Calculated properties

According to ωB97M-V//PBE0-D3(BJ), gaseous Ti(NMe2)2 has a broken-symmetry singlet–triplet energy difference, E(BS singlet) − E(triplet) of 25.9 kJ/mol.

According to PBE0-D3(BJ), gaseous TiF2 has a broken-symmetry singlet–triplet energy difference, E(BS singlet) − E(triplet) of 40.2 kJ/mol.

According to PBE0-D3(BJ), gaseous IrI (remark: spin-orbit coupling is treated only roughly) has a broken-symmetry singlet–triplet energy difference, E(BS singlet) − E(triplet) of 31.6 kJ/mol.

According to ωB97M-V//PBE0-D3(BJ), gaseous Ru(guan)2 (guan: N,N'-diisopropyl-2-dimethylamidoguanidinato) has a broken-symmetry singlet–triplet energy difference, E(BS singlet) − E(triplet) of 55.7 kJ/mol.